With r²SCAN, we obtain for TaV₂ (space group P3̄m1) (on the lattice of V2W) a ρλ perpendicular to the c-axis of 5.282 10⁻¹⁶ Ω m² and a bulk resistivity × MFP, c direction of 4.397 10⁻¹⁶ Ω m².

Calculations on Hf2N (space group P-3m1) with HSE06 (remark: without LO-TO splitting) yield an ω_max(Γ) of 510 cm^-1.

Calculations on trigonal BaSi2 (space group P-3m1) (-0.75% biaxial strain in the (0001) plane) with HSE06 yield a D(E) averaged from about 0.2 eV below to about 0.2 eV above EF of 0.200 states/eV per atom, a mean Fermi velocity ⟨vF⟩ of 6.220 10⁵ m/s, a strain energy of 1.318 meV per atom and a mean in-plane stress (negative in compression) of -1.106 GPa.

Calculations on Au₂TlSb (space group Pm) with r²SCAN yield an atomic volume of 23.3 Å³ per atom.